Calculated properties

We ran r2SCAN on WC-type VC and found that its net magnetic moment is 0.41 μB/atom.